Relaxed structures from a DFT study of cleavage through a sheet of Cd on Cu sites in the (100) plane of Cu (Fm-3m); 3.92 Cd per nm² or 1 per 4 primitive cells of the plane, neutral cell, cut between atomic planes 1.79 Å apart

They can include metastable forms, forms that only their symmetry keeps from distorting, and reference structures, such as a clean host or a free molecule. Many lattices were held, and may come from another functional. Learned potentials proposed many of the starting structures, and made any amorphous part.

A slab (1 Cd and 31 Cu atoms), relaxed in r2SCAN with the first 8 atoms held:
32
Lattice="5.0534 0 0 0 5.0534 0 0 0 25" pbc="T T F"
Cu 0 0 11.61
Cu 2.527 0 11.61
Cu 0 2.527 11.61
Cu 2.527 2.527 11.61
Cu 1.264 1.263 13.397
Cu 3.79 1.263 13.397
Cu 1.264 3.79 13.397
Cu 3.79 3.79 13.397
Cu 1.263 1.262 6.288
Cu 3.79 1.262 6.288
Cu 1.263 3.789 6.288
Cu 3.79 3.789 6.288
Cu 0 2.525 8.019
Cu 2.527 2.525 8.02
Cu 0 5.052 8.019
Cu 2.527 5.052 8.019
Cu 1.264 1.263 9.818
Cu 3.79 1.263 9.818
Cu 1.264 3.789 9.818
Cu 3.79 3.789 9.818
Cu 0 0.001 15.193
Cu 2.527 0.002 15.191
Cu 0 2.527 15.191
Cu 2.527 2.527 15.173
Cu 1.264 1.266 16.975
Cu 3.789 1.266 16.975
Cu 1.265 3.79 16.971
Cu 3.789 3.79 16.971
Cu 0 2.538 18.7
Cu 2.527 2.523 18.735
Cu 2.527 5.047 18.7
Cd 0 0.012 19.227

A periodic cell of the crystal with a sheet of the guest (CdCu31), relaxed in r2SCAN with its height free:
{"group": "P4/mmm", "cell": {"a": 5.053, "c": 14.562}, "sites": [["Cd", "1b", 0, 0, 0.5], ["Cu", "1a", 0, 0, 0], ["Cu", "1c", 0.5, 0.5, 0], ["Cu", "1d", 0.5, 0.5, 0.5], ["Cu", "2e", 0, 0.5, 0.5], ["Cu", "2f", 0, 0.5, 0], ["Cu", "2g", 0, 0, 0.2472], ["Cu", "2h", 0.5, 0.5, 0.2443], ["Cu", "4i", 0, 0.5, 0.2459], ["Cu", "8r", 0.2495, 0.2495, 0.1229], ["Cu", "8r", 0.2554, 0.2554, 0.3688]]}
